Computed values

Calculations on Cl on C's site next to P on C's site in 4H-SiC (P63mc) (in its lowest form at each charge) with hybrid DFT (HSE06) (remark: not checked against measurements) yield a defect relaxation volume for q = 0 of 25.8 Å^3, a biaxial strain coefficient of the formation energy, (001) plane, tensile strain positive, charge state q = 0 of -685 meV/%, a minimum ∂E_form/∂ε over orientations, uniaxial tension along [100] with lateral relaxation, charge state 0 of -292 meV/% and a rate of change of the formation energy with uniaxial-stress tensile strain along [100], q = 0, highest value over orientations of -228 meV/%.
Calculations on Lu on Hf's site next to a vacancy of O in monoclinic HfO2 (P21/c) (in its lowest form at each charge) with hybrid DFT (HSE06) (remark: not checked against measurements) yield a defect relaxation volume in charge state +1 at EF = E_VBM of 3.6 Å^3, a relaxation volume in charge state +1 with the Fermi level at the conduction band minimum of 3.7 Å^3, a biaxial strain coefficient of the formation energy ((001) plane, tensile strain positive) in charge state +1, Fermi energy at the valence-band maximum of -39 meV/% and a formation energy change per unit tensile strain under [100] uniaxial stress, q = +1, EF at the valence band maximum of 1 meV/%.